Simulation summary

thermal ALD of rhodium on Rh(111) (precursor Rh(EtCp)(1,5-COD), first co-reactant NH₃, second co-reactant H₂), doses: 10 Pa for 2 s then 100 Pa for 10 s then 100 Pa for 10 s, with 5 s purges, cod: 1,5-cyclooctadiene
functional: a mean-field microkinetic model on rev-vdW-DF2 (worse than guessing on published processes)
remark: this model missed its lab check; the model has no sink for the precursor's carbon, so any that stays limits growth; self-limited growth
net Rh loading per cycle at T = 400 °C: 1.2 atoms/nm²